Simulation summary

## WC in P-6m2, WC-type structure, in uniaxial strain normal to (10-10), lateral lattice held
DFT-r2SCAN results
longitudinal stiffness coefficient in the linear elastic regime: 737 GPa